We ran HSE12 on a hcp elemental tin(0001) slab (10.7 Å slab) and found that its WF is 4.27 eV. Experiment gives Sn (I41/amd) a work function of 4.5 eV. We ran HSE06 on an As_S center (site 5 of 5) in ordered Mg0.125Zn0.875S0.625Se0.375 (space group P3m1) (on 1 of 15 sublattice sites) (remark: doubtful: it includes the strain energy of another functional's geometry) and found that its energy of substitution is 2.89 eV. We ran r2SCAN on Ge substituting for O in rock-salt CaO (space group Fm-3m) (3.7% Ge) and found that its a-axis lattice constant is 4.850 Å, its ⟨d⟩ from the doped site to its 6 NNs is 2.653 Å and its ΔV/V (per-atom volumes) is 3.515 %. When BaPd2Au4 (space group I4/mmm) is calculated with PBEsol, the elastic tensor component C33 is 194.9 GPa, the elastic tensor component C44 is 32.24 GPa, the VRH Poisson's ratio is 0.363, the polycrystalline longitudinal elastic wave velocity v_l is 3.459 km/s, the v_t (polycrystal) is 1.603 km/s and the θ_D from elastic constants is 200.7 K. When a Ba_Cs center (next to 1 Bi, 4 Cs, 3 Rb and 3 Sb) in Cs4Rb2SbBi (space group P-6m2) (on 1 of 16 sublattice sites) is calculated with r2SCAN, the energy of substitution is -0.05 eV. When a Hf2VC3(110) slab (space group I4/mmm) (4.5 Å slab) is calculated with rev-vdW-DF2, the mean density of states in a window of roughly ±0.2 eV centred on E_F is 0.376 states/eV per atom. When an Al_Ga center in Hf2FeIr2CoGa2 (space group P-4m2) (x_Al = 12.5%) is calculated with PBEsol, the mean density of states in a window of roughly ±0.4 eV centred on E_F is 0.426 states/eV per atom, the spin polarization ratio near the Fermi energy is 3.09 %, the total magnetic moment per cell is 3.401 μ_B and the largest atomic spin magnetic moment is 0.977 μ_B. We ran LDA on a MgCo4Ge6(001) slab (space group I-42m) (12.9 Å slab) and found that its mean density of states in a window of roughly ±0.2 eV centred on E_F is 0.409 states/eV per atom. We ran mBEEF on ordered PtNiGe0.5Si0.5 (space group P4mm) and found that its mean density of states in a window of roughly ±0.4 eV centred on E_F is 0.197 states/eV per atom. When TiRh5 (space group Cmmm) is calculated with BLYP (remark: doubtful: it includes the strain energy of another functional's geometry), the ΔH_f is -0.36 eV per atom. We ran r2SCAN on BaAuO2 (space group P63/mmc) and found that its mean density of states in a window of roughly ±0.4 eV centred on E_F is 1.118 states/eV per atom. We ran HSE06 on an Y5PtTe4(110) slab (space group I4/mmm) (11.9 Å slab) and found that its mean density of states in a window of roughly ±0.2 eV centred on E_F is 0.423 states/eV per atom. We ran HSE06 on an As_Se center in ordered Mg0.5Zn0.5Se0.25Te0.75 (space group Pm) (on 1 of 4 sublattice sites) and found that its calculated widest DOS gap near the Fermi level E_F is 1.685 eV and its calculated highest occupied to lowest unoccupied eigenvalue gap is 0.000 eV. We ran r2SCAN+rVV10 on the (110) surface of CaY2Se4 (space group Imma) (11.6 Å film) and found that its CBM depth below vacuum is 3.53 eV. When Ca2Mg3Pd (space group R-3m) is calculated with PET-OMat-S (machine-learned potential), the G_Hill is 20.24 GPa, the Young's modulus E in the Hill approximation is 52.16 GPa, the elastic tensor component C11 is 67.06 GPa, the elastic tensor component C12 is 30.18 GPa, the elastic tensor component C13 is 25.24 GPa and the elastic tensor component C33 is 74.91 GPa. When Cu3Al2GaTe6 (space group P31m) is calculated with r2SCAN, the bulk elastic modulus is 52 GPa.